1. Cu2ZnGeS2Se2 (space group Fmm2), neutral v_Ge, supercell size: 32 atoms, reference: pure elements: r²SCAN formation energy 2.7 eV
2. HfSnPtSe6 (space group Cm), neutral v_Se (next to 1 Hf and 2 Sn), supercell size: 27 atoms, reference: pure elements: rVV10 formation energy 1.4 eV
3. In2Sb2SeTe5 (space group Cm), neutral In interstitial, 30-atom cell, from the pure elements: LDA (remark: doubtful: it includes the strain energy of another functional's geometry) formation energy 0.1 eV
4. HfAlC2 (space group P4/mmm), neutral Al_Hf, supercell size: 32 atoms, reference: pure elements: PBEsol formation energy 2.7 eV
5. AuSbTe2 (space group Cmmm), neutral Sb-on-Te antisite, 32-atom cell, from the pure elements: HSE06 (remark: doubtful: it includes the strain energy of another functional's geometry) formation energy -0.1 eV
6. LuSi2NbO8 (space group I-4), neutral v_Nb, supercell size: 48 atoms, reference: pure elements: r²SCAN formation energy 17.7 eV
7. CaPS3 (space group R-3), neutral P_S, supercell size: 40 atoms, reference: pure elements: MACE-MPA-0+D3(BJ) (machine-learned potential) formation energy 2.3 eV
8. VW7 (space group P4/mmm), neutral H_i, V-rich environment, 32 atoms per supercell: r²SCAN formation energy 0.5 eV
9. HfPd5Cu2 (space group C2/m), neutral v_Pd (next to 4 Cu, 2 Hf and 6 Pd), supercell size: 32 atoms, reference: pure elements: optB88-vdW (remark: doubtful: it includes the strain energy of another functional's geometry) formation energy 1.6 eV
10. Pt5S4Se6 (space group P-3m1), neutral Se_Pt (site 1 of 3), supercell size: 45 atoms, reference: pure elements: HSE06+D3(BJ) (remark: doubtful: it includes the strain energy of another functional's geometry) formation energy 2.0 eV
11. InGa6AlP8 (space group P1), neutral v_Ga (site 2 of 6), supercell size: 32 atoms, reference: pure elements: vdW-DF-cx (remark: doubtful: it includes the strain energy of another functional's geometry) formation energy 2.7 eV
12. M-carbon (C), neutral v_C (site 4 of 4), supercell size: 32 atoms, reference: pure elements: AM05 (remark: doubtful: it includes the strain energy of another functional's geometry) formation energy 6.8 eV
13. AgBrCl, neutral v_Cl in a sheet, supercell size: 36 atoms, reference: pure elements: r²SCAN formation energy 0.9 eV
14. Sc2RhGa8 (space group Cmmm), neutral v_Ga (site 3 of 3), supercell size: 33 atoms, reference: pure elements: r2SCAN+D3(BJ) formation energy 1.4 eV
15. Sr2Ag4SbAs3 (space group P-4m2), neutral v_As (8-fold site), supercell size: 30 atoms, reference: pure elements: SevenNet-l3i5 (machine-learned potential) formation energy 0.1 eV
16. RuCu3Zn4 (space group P4/mmm), neutral Cu_Ru, supercell size: 32 atoms, reference: pure elements: r2SCAN+SOC (remark: doubtful: it includes the strain energy of another functional's geometry) formation energy 0.1 eV